First-principles data

r2SCAN+rVV10 gives the reaction O-H* + HfCpCl3 → O-Hf(C5H5)Cl2* + HCl (HfCpCl3 = trichloro(cyclopentadienyl)hafnium) on a-SiO2 with a surface OH coverage of 4.1 per nm² (in-plane cell area 1.45 nm²) (remark: this method missed its lab check on barriers; a lower path may exist; one patch of a glass that a learned potential made; the slab has a lower form) a ΔE‡ (from the adsorbed state) of 0.72 eV and a transition-state level, with the zero of energy at the separated reactants of -0.41 eV.
rev-vdW-DF2//r2SCAN+rVV10 gives the reaction N-H* + MoCl5 → N-MoCl4* + HCl (first ligand exchange) on β-Si3N4(0001) with 6.0 NH2 and 6.0 NH per nm² (1.50 nm² cell) (remark: r2SCAN+rVV10 missed its lab check on barriers; a lower path may exist) a transition-state energy relative to the adsorbed state of 0.48 eV, a ΔE‡ measured from the infinitely separated reactants of -0.83 eV and an Ea,rev (from an intermediate) of 0.23 eV.
rev-vdW-DF2//r2SCAN+rVV10 predicts that the reaction GeCl4 → GeCl3* + Cl* (opening one of the surface's Si-Si bonds) on Si(100) (2×1) reconstructed surface with every dimer atom capped by one H (in-plane cell area 1.18 nm²) (remark: r2SCAN+rVV10 missed its lab check on barriers; from a constrained structure, not a true saddle) has a ΔE‡ (from the adsorbed state) of 1.38 eV and a transition-state level, with the zero of energy at the separated reactants of 1.06 eV.
rev-vdW-DF2//r2SCAN+rVV10 gives the reaction GeH4(g) + H* → GeH3* + H2(g) (exchange with a surface group; the molecule's Ge atom gives one of its own H atoms to the leaving group, and takes the surface's) at a surface Ge atom next to Si on hydrogen-passivated silicon (001) surface with 2×1 periodicity (in-plane supercell area 2.36 nm²) (remark: not checked against measurements) a transition-state energy relative to the adsorbed state of 1.94 eV, a ΔE‡ measured from the infinitely separated reactants of 1.75 eV, a reverse barrier from the adsorbed products of 2.25 eV and an overall kinetic barrier for reaction and desorption (largest cumulative climb between any state and a later one) of 1.94 eV.
ωB97M-V//r2SCAN+rVV10 with a CCSD(T) cluster correction predicts that the reaction Cl* + H* → HCl(g) (recombinative desorption; both atoms leave one Ge atom) with both atoms from the first of two neighbouring top atoms that aren't dimerised (GeH-Cl and GeH-H) on otherwise H-covered Ge(001)-2×1 with its in-plane lattice constant strained by −3.0% (in-plane supercell area 2.41 nm²) (remark: r2SCAN+rVV10 missed its lab check on barriers) has an activation energy Ea of 2.12 eV and a reverse barrier from the adsorbed products of 0.77 eV.
r2SCAN+rVV10 predicts that the reaction PhCOOH → C7H5O2* + H* (by C-H scission; PhCOOH = benzoic acid) on Cu (111), bare (in-plane cell area 0.88 nm²) (remark: this method missed its lab check on barriers) has a ΔE‡ (from the adsorbed state) of 1.62 eV and a transition-state level, with the zero of energy at the separated reactants of 0.62 eV.
RPBE//r2SCAN+rVV10 predicts that the etch step *AlH + *H → AlH2(g) (the Al is an adatom, and takes H from the terrace) on Al(111) with a terrace H coverage of 0.9 nm⁻² (1.10 nm² slab cell) (remark: not checked against measurements; the saddle may be that of another motion) has an activation energy from the initial state of 0.09 eV and a reverse barrier from the adsorbed products of 0.55 eV.
ωB97M-V//r2SCAN+rVV10 gives the reaction N-H* + SiMe3(NMe2) → N-SiMe3* + HNMe2 (first ligand exchange) on aminated monoclinic HfO2(001), with 3.8 bridging NH2 and 3.8 bridging OH per nm² (in-plane supercell area 1.06 nm²) (remark: r2SCAN+rVV10 missed its lab check on barriers) a transition-state energy relative to the adsorbed state of 1.57 eV, a ΔE‡ measured from the infinitely separated reactants of 0.80 eV, a reverse barrier from the adsorbed products of 1.56 eV and an overall kinetic barrier for reaction and desorption (largest cumulative climb between any state and a later one) of 1.57 eV.
rev-vdW-DF2//r2SCAN+rVV10 gives the reaction NH3(g) + CH3* → NH2* + CH4(g) (exchange with a surface group; the molecule's H atom bonds to the surface group's C atom, and the rest of the molecule stays on the surface) at a surface Ga atom on (10-10)-oriented GaN with an otherwise clean surface and −3.0% in-plane biaxial strain (adjacent N-H group, surface supercell of 1.24 nm²) (remark: not checked against measurements) a transition-state energy relative to the adsorbed state of 1.56 eV, a ΔE‡ measured from the infinitely separated reactants of -0.04 eV and a reverse barrier from the adsorbed products of 0.93 eV.
r2SCAN+rVV10 gives the ligand transfer O* + SiF4 → O-SiF3* + F*, which hands F to a top Mo atom (originally bonded to 6 O) on bare α-MoO3(010) (1.29 nm² cell) (remark: not checked against measurements; a lower path may exist; the slab may be too thin) a ΔE‡ relative to the adsorbed state of 1.24 eV, a relative energy of the transition state, with the separated reactants as zero of 0.91 eV, an Ea,rev of 0.42 eV and an Ea,overall (largest rise from any state to a later one) of 1.24 eV.
HSE06-D3(BJ)//r2SCAN+rVV10 gives the reaction O-H* + MoO2Cl2 → O-MoO2Cl* + HCl (first ligand exchange) on hydroxylated anatase TiO2(001), with 4.7 terminal OH per nm² (1.28 nm² cell) (remark: r2SCAN+rVV10 missed its lab check on barriers; a more strongly bound state lies off this path) a transition-state energy relative to the adsorbed state of 0.55 eV and an overall kinetic barrier for reaction and desorption (largest cumulative climb between any state and a later one) of 0.74 eV.
RPBE//r2SCAN+rVV10 predicts that the reaction Mo(NMe2)4 → C8H23MoN4* + H* (by C-H scission, on the surface's metal atoms; Mo(NMe2)4 = tetrakis(dimethylamido)molybdenum) on bare TiN(100) slab (in-plane cell area 1.16 nm²) (remark: r2SCAN+rVV10 missed its lab check on barriers; crowded by its periodic images; the path was followed in a higher electronic state) has a ΔE‡ (from the adsorbed state) of 0.29 eV and a transition-state level, with the zero of energy at the separated reactants of 1.02 eV.
optB88-vdW//r2SCAN+rVV10 gives the reaction C10H23OSi* + H* → C10H24OSi at a full inhibitor layer of (dimethylamino)dimethyl(octyl)silane (bound by SiMe2(nOct)(NMe2) + H* → SiC10H23* + C2H7N; 2.7 per nm²) on a-Al2O3 with a surface OH coverage of 7.2 per nm² (in-plane cell area 1.11 nm²) (remark: r2SCAN+rVV10 missed its lab check on layers' densities and losses; crowded by its periodic images; one patch of a glass that a learned potential made; the slab has a lower form) a reaction barrier of 0.34 eV.
RPBE//r2SCAN+rVV10 gives the reaction O-H* + O-HfCl3* → (O)2HfCl2* + HCl (later ligand exchange; following O-H* + HfCl4 → O-HfCl3* + HCl; the grafted Hf is bonded to one O and two OH of the surface) on hydroxylated hexagonal La2O3(0001), with 10.0 OH per nm² (1.20 nm² cell) (remark: r2SCAN+rVV10 missed its lab check on barriers; a lower path may exist; the saddle may be that of another motion) an activation energy Ea of 1.40 eV, a reverse barrier from the adsorbed products of 0.16 eV and an overall kinetic barrier for reaction and desorption (largest cumulative climb between any state and a later one) of 1.40 eV.
ωB97M-V//r2SCAN+rVV10 with a CCSD(T) cluster correction predicts that the reaction SiHCl(g) + H* → SiH2Cl* (insertion in a surface bond) at a surface Si atom at a step's edge on 4H-SiC(000-1) with bilayer steps and an adsorbed H layer (in-plane supercell area 2.62 nm²) (remark: not checked against measurements) has a transition-state energy relative to the adsorbed state of 0.55 eV, a ΔE‡ measured from the infinitely separated reactants of -0.20 eV and a reverse reaction barrier of 1.80 eV.
HSE06-D3(BJ)//r2SCAN+rVV10 gives the reaction RuCp2 → C10H9Ru* + H* (by C-H scission, and then H2O leaves to the gas, taking the surface's OH with it; RuCp2 = bis(cyclopentadienyl)ruthenium) on Cu2O(100) model of the Cu native oxide, with 5.6 bridging OH sites per nm² (in-plane cell area 1.43 nm²) (remark: r2SCAN+rVV10 missed its lab check on barriers; a lower path may exist) a ΔE‡ (from the adsorbed state) of 1.66 eV and a transition-state level, with the zero of energy at the separated reactants of 0.72 eV.